We ran r²SCAN + Boltzmann transport on fcc iridium (111) surface with 3.9 oxygen atoms per square nanometer, deposited at random sites and annealed (mean of 2 samples, 102 Å² surface cell) (remark: this method missed its lab check) and found that its complement of the specularity parameter, 1 - p (0 for specular scattering) is 0.917 and its dρ/d(1/t) per surface in the thick-film limit is 5.38 μΩ cm nm.
When interstitial O in amorphous In-Ga oxide (In:Ga = 1:5) (at a site where it rests at charge 0 as a peroxide ion, with O bonded to Ga at 1.85 Å, Ga at 2.34 Å, and O bonded to Ga at 1.96 Å, In at 2.18 Å, Fermi level at the conduction band minimum, against ½O2) is calculated with HSE06 (relaxed in HSE06) (remark: a learned potential made the glass; not checked against measurements, and a related check on crystals missed; one site in one model; includes a lasting rearrangement of the glass), the formation energy in charge state -1 is -0.10 eV and the formation energy in charge state -2 is -1.96 eV.
We ran r²SCAN + Boltzmann transport on melt-quenched TiN thin film on bcc Mo(211) (layer of 44 atoms per nm², mean of 2 samples, 146 Å² surface cell) (remark: this method missed its lab check; a learned potential made the layer; so thin a layer can crystallize, which makes the result depend on the cell) and found that its complement of the specularity parameter, 1 - p (0 for specular scattering) is 0.746, its (ρ_film − ρ_0)·t/2 for a thick film with two identical surfaces, averaged over current directions is 8.55 μΩ cm nm, its one surface's contribution to (ρ − ρ_0)d in a thick film with current along [11̄1̄] is 7.61 μΩ cm nm and its one surface's contribution to (ρ − ρ_0)d in a thick film with current along [011̄] is 9.50 μΩ cm nm.
When Ag substituted at the Ta position in non-crystalline Ta₅₀Si₂₀N₃₀ (mean over sites) is calculated with DFT (r2SCAN) (remark: not checked against measurements; a learned potential made the glass; some hops differ from the host atom's; sites were chosen for an easy hop of the host's atom), the impurity–vacancy binding energy with a neighboring V_Ta (positive values mean attraction) is 0.54 eV.
When the reaction MoBr₄* + Zn* → MoBr₃* + ZnBr* on Mo(110) precovered with 14.3 Zn per nm² (1.12 nm² cell) is calculated with harmonic transition-state theory on optB88-vdW//rev-vdW-DF2 (remark: the same calculation in rev-vdW-DF2 missed its lab check on clean surfaces' barriers; the barrier may be too low, as DFT didn't follow the whole path; DFT didn't follow the whole path; may be too fast, as any rise to the separated fragments isn't counted), the base-10 logarithm of the per-site forward rate constant in s⁻¹ at 200 °C and unit coverages is 10.9, the base-10 logarithm of the per-site forward rate constant in s⁻¹ at 300 °C and unit coverages is 11.2 and the base-10 logarithm of the per-site forward rate constant in s⁻¹ at 400 °C and unit coverages is 11.5.
We ran r²SCAN-D4//ωB97X-D3(BJ) on cleavage of the Cu(N₂)–Cl bond in gas-phase CuCl(N₂) (remark: not checked against measurements; a ligand is only loosely held, with no true bond) and found that its bond dissociation energy D_0 is 5.20 eV.
We ran PBE0-D3(BJ)//ωB97X-D3(BJ) on ion-pair production in the gas phase (e + AsCl₃ → AsCl₂⁺ + Cl⁻ + e) (remark: not checked against measurements) and found that its E_th (thermochemical, 0 K) is 8.30 eV.
When the reaction N-H* + MoO2Cl2 → N-MoO2Cl* + HCl on NH-functionalized TiN(111) with all sites of the next N plane taken by NH (0.93 nm² cell) is calculated with r²SCAN+rVV10 (remark: this method missed its lab check on barriers), the transition-state energy relative to the separated reactants is 0.14 eV.
We ran r²SCAN-D4//ωB97X-D3(BJ) on electron-impact dissociative attachment of GaCl₃(NH₃) gas forming GaCl₂(NH₃) and Cl⁻ (remark: not checked against measurements) and found that its E_th (thermochemical, 0 K) is 0.85 eV.
We ran PBEsol ΔSCF on r²SCAN+rVV10 geometries on an I atom (bonded to Ti; accepting an H bond from O; one of 3 alike) of intact adsorbed TiI4 on amorphous Al2O3 with 7.2 OH per nm² (coverage 0.90 per nm²) (remark: not checked against measurements; one small patch, and a learned potential made the glass; the surface is metastable, as it has a lower form; partly dissociated, with a bond stretched by over 18%; a bond of the surface opens) and found that its core-level I 3d5/2 binding-energy shift (relative to I bonded to Ti in gaseous titanium tetraiodide) is -2.24 eV.
We ran r²SCAN+rVV10 on one Pt atom on suspended single-layer 1T-PtS₂ with a closest-spaced pair of V_S, one per face (remark: not checked against measurements; the empty opening is metastable) and found that its E_b for penetration through the sheet, from the landing site is 2.31 eV.
We ran DFT (r2SCAN) on a Ga-for-Ni substitution (Ga_Ni) in fluorite-type nickel disilicide (remark: not checked against measurements) and found that its relaxation volume is 14.7 Å^3, its strain derivative of the formation energy under tensile biaxial strain in the (001) plane is -91 meV/% and its ∂E_form/∂ε for [100] uniaxial loading with free lateral relaxation, tensile strain positive is -27 meV/%.
We ran DFT (r2SCAN) on an In atom (bonded to 6 O at 2.07 to 2.32 Å) in a-In–Ga–Zn–O with cation ratio In:Ga:Zn = 5:1:3 (defect-free, quenched sample 1) (remark: such values missed their lab check, which had only other elements; a learned potential made the glass; the sign means little, as η is near 1) and found that its ¹¹⁵In C_Q is -222 MHz and its quadrupolar asymmetry parameter η_Q is 0.97.
When a Bi-for-Hf substitution (Bi_Hf) in monoclinic hafnium oxide [P2₁/c] (charge +1) is calculated with DFT (r2SCAN), the q_Bader(O) averaged over 3 atoms 2.1 Å from the defect center is -1.22 e, the mean Bader charge on the 2 O atoms in the lower-valued of 2 groups at 2.2 Å from the defect centre is -1.28 e, the Bader charge on a single O atom at 2.2 Å from the defect centre, the higher of 2 distinct values there is -1.23 e, the Bader charge on a single O atom at 2.3 Å from the defect centre is -1.30 e, the Bader charge on a single Hf atom at 3.4 Å from the defect centre is 2.65 e and the q_Bader(Hf) averaged over 5 atoms 3.5 Å from the defect center is 2.65 e.
We ran transition-state theory on r²SCAN+rVV10 on the reaction O-H* + SiMe3(NMe2) → O-SiMe3* + HNMe2 (SiMe3(NMe2) = (dimethylamino)trimethylsilane) on Si(100)-(2×1):OH,H (one pair per dimer, OH confined to one side of the dimer row) (1.18 nm² cell, gas at 10 Pa) (remark: this method missed its lab check on sticking probabilities) and found that its Arrhenius activation energy of the reaction from the adsorbed state at 250 °C is 0.62 eV, its log10 of the pre-exponential factor for the reaction from the adsorbed state in s⁻¹ at 250 °C is 11.4, its log10 of the forward rate constant from the adsorbed state (s⁻¹) at 250 °C is 5.5, its log10 of the rate constant of the reverse reaction in s⁻¹ at 250 °C is -0.3 and its log10 of the probability of reaction per gas-surface collision at 250 °C is -5.5.
When one Mo atom in Rh(111) (substitutional site, top surface layer) is calculated with rev-vdW-DF2 (remark: this method missed its lab check on pure metals), the substitutional formation energy E_form (Mo supplied by solid molybdenum, Rh removed to solid rhodium) is -0.63 eV and the seg. energy (ref. like site at depth 4.3 Å, negative favors this site) is 0.39 eV.
When a Zn atom (bonded to 4 O at 1.90 to 2.03 Å) in amorphous Ga-Zn oxide (Ga:Zn = 1:5) (defect-free, quenched sample 1) is calculated with LAK on r²SCAN geometries (remark: such values missed their lab check; a learned potential made the glass), the ⁶⁷Zn quadrupolar coupling constant C_Q is -25.1 MHz.
We ran DFT (r2SCAN) on the Σ3 (110)/(114)[1-10] asymmetric tilt grain boundary in L12 Al3Sc (remark: not checked against measurements; a lower structure may exist) and found that its work of separation is 2.47 J/m2.
When a freestanding (010)-oriented ZrO₂ thin film 6 cation layers thick, cut from the ferroelectric orthorhombic Pca2_1 phase (polar axis c, with 1 HCl taken up on each face per 27 Å² cell) is calculated with LDA on r²SCAN+rVV10 geometries (remark: not checked against measurements; sensitive to the arrangement of H), the absolute difference in E_vac between the top and bottom surfaces is 0.00 eV.
When wurtzite-type AlN containing Ge at 12.5% of cation sites and charge-balancing cation vacancies at 4.17% of cation sites (stress-free, one quasi-random Al40Ge6N48 cell, uniform polarization reversal through the layered hexagonal structure) is calculated with r²SCAN+rVV10 (remark: not checked against measurements), the ferroelectric switching barrier is 226.5 meV per formula unit, the reaction energy of polarization switching, E_final − E_initial, without dopant rearrangement is 9.8 meV per formula unit and the c-axis spontaneous polarization, half the polarization change on switching is 135.0 μC cm⁻².
We ran HSE06 + Boltzmann transport with a constant mean free path on Mo5As4 [I4/m] (r2SCAN structure) (remark: not checked against measurements) and found that its [ρ(B) − ρ(0)]/ρ(0) (orbital, B ⊥ J, mean of three axes, Bλ = 100 T nm) is 1.2 %, its [ρ(B) − ρ(0)]/ρ(0) (orbital, B ⊥ J, mean of three axes, Bλ = 1000 T nm) is 28 %, its three-axis-averaged longitudinal orbital magnetoresistance at Bλ = 100 T·nm is 0.72 % and its three-axis-averaged longitudinal orbital magnetoresistance at Bλ = 1000 T·nm is 21 %.
We ran ωB97X-D3(BJ) on gaseous SiMe3Cl⁺ (doublet, cation of: chlorotrimethylsilane) and found that its shortest center-to-ligand Si-C distance is 1.832 Å, its longest Si–C distance from the central atom to a ligand is 2.205 Å, its r(Si-Cl) is 1.999 Å, its C-Si-C bond angle (min.) is 101 °, its largest ∠C–Si–C is 121 ° and its smallest angle subtended at silicon by its carbon and chlorine neighbours is 98 °.
We ran PBEsol + non-self-consistent spin-orbit coupling on rescaled r²SCAN geometries on an unsupported nanowire of diameter 0.57 nm with its axis along [110], made of intermetallic IrAl [Pm3̄m] (8 atoms per repeat, as Al4Ir4, 300 K, current along the wire) (remark: not checked against measurements; gapped, so only thermal carriers conduct and the value is very unsure) and found that its conductance in the ballistic limit is 0.583 G₀, its Sharvin conductance per unit area is 0.179 ×10¹⁵ S/m², its (G_bal/A)/(G_bal/A)_bulk is 0.583 and its electrical conductivity normalized to the bulk value for the same constant relaxation time is 0.235.
We ran ωB97X-D3(BJ) on the transition state of the gas-phase reaction CH3C(O)OH + Si(NH2)4 → NH3 + Si(NH2)3(OC(O)(CH3)) (singlet path; second reactant: a molecular model of an amino group; surface modeled: silicon nitride) and found that its forming Si–O bond length is 2.47 Å and its Mayer bond order of the developing silicon–oxygen bond is 0.21.